Simulation summary

Crystal & Space group & Theory & Result \\
\hline
trigonal GeScSb3Te7 & P3m1 & rev-vdW-DF2 & density 6.119 g cm⁻³; average distance from each atom to its closest neighbor 2.978 Å; a 4.255 Å; unit-cell parameter c 23.82 Å; mean Sc-site bond distance (CN = 6) 2.957 Å \\
trigonal InB5N5P & P3m1 & r2SCAN+D3(BJ) & density 3.807 g cm⁻³; average distance from each atom to its closest neighbor 1.649 Å; a 2.639 Å; unit-cell parameter c 19.51 Å; mean In-site bond distance (CN = 3) 2.216 Å \\